DFT results

β-TiAl2O5 in Cmcm by DD-r²SCANH → excess of the least direct gap over the band gap by DD-r2SCANH 0.25 eV
orthorhombic lutetium titanium oxide (Lu2TiO5) in Cmcm by DD-r²SCANH with spin-orbit coupling → excess of the least direct gap over the band gap by DD-r2SCANH 0.08 eV
tetragonal gallium aluminum phosphide (Ga3AlP4) in I-42m by DD-r²SCANH with spin-orbit coupling → excess of the least direct gap over the band gap by DD-r2SCANH 0.03 eV
rhombohedral DyHO in R-3m by DD-r²SCANH (remark: 4f levels left out) → excess of the least direct gap over the band gap by DD-r2SCANH 0.91 eV
Ca4ZnO5 in I4 by DD-r²SCANH with spin-orbit coupling → excess of the least direct gap over the band gap by DD-r2SCANH 0.05 eV
ScSb15O24 in Pm by DD-r²SCANH with spin-orbit coupling → excess of the least direct gap over the band gap by DD-r2SCANH 0.06 eV
monoclinic rubidium neodymium tungsten oxide (RbNdW2O8) in C2/c by DD-r²SCANH (remark: 4f levels left out) → excess of the least direct gap over the band gap by DD-r2SCANH 0.02 eV
rhombohedral scandium molybdenum oxide (Sc6MoO12) in R-3 by DD-r²SCANH with spin-orbit coupling → excess of the least direct gap over the band gap by DD-r2SCANH 0.09 eV
monoclinic Zn2TeI3 in P2_1/c by DD-r²SCANH with spin-orbit coupling → excess of the least direct gap over the band gap by DD-r2SCANH 0.02 eV
orthorhombic CdSiN2 in Pmc2_1 by DD-r²SCANH with spin-orbit coupling → excess of the least direct gap over the band gap by DD-r2SCANH 0.00 eV
rhombohedral rubidium yttrium oxide (RbYO2) in R-3m by DD-r²SCANH with spin-orbit coupling → excess of the least direct gap over the band gap by DD-r2SCANH 0.19 eV
Y4Zr3O12 in P-1 by DD-r²SCANH with spin-orbit coupling → excess of the least direct gap over the band gap by DD-r2SCANH 0.14 eV